At the HSE06 level, monoclinic Cd₂Mg₂Se₃Te in Pm shows a theoretical electronic band gap of 1.94 eV.
At the B1WC level, tetragonal GaKTe₂ in I4̄2d shows a theoretical direct band gap of 2.228 eV.
According to optB88-vdW, tetragonal SnCdS₂ in P4/mmm has a minimum optical phonon frequency ω_min at the Γ point (imaginary modes negative) of 38.67 cm-1.
At the AM05 level, ZrVW in P4/nmm shows a mean atomic volume of 16.6 Å^3/atom.
At the SevenNet-0 (machine-learned potential) level, orthorhombic Ag₂Au₃ in Immm shows a mean atomic volume of 18.1 Å^3/atom.
According to PBEsol+D3(BJ), tetragonal AgLi₂PO₄ in I4̄2m has a CBM effective mass of 0.45 m_0.
According to PET-MAD-S 1.6 (machine-learned potential), rhombohedral Au₃Mg₃Ge in R3̄m has an elastic stiffness constant C44 of 22.97 GPa, a Voigt-Reuss-Hill Poisson ratio ν_VRH of 0.357, a longitudinal wave speed cL in a polycrystal of 3.385 km s⁻¹, a S-wave velocity of the polycrystalline material of 1.598 km s⁻¹ and a Debye characteristic temperature from elastic data of 199.4 K.
At the PBEsol level, monoclinic GaInS₂ in C2/c shows an orientationally averaged effective hole mass (harmonic average) of 0.466 m_0, a shear modulus (VRH average) of 10.83 GPa, a polycrystalline Young's modulus (Hill) of 28.08 GPa, a Voigt-Reuss-Hill Poisson ratio ν_VRH of 0.296 and a longitudinal wave speed cL in a polycrystal of 2.905 km s⁻¹.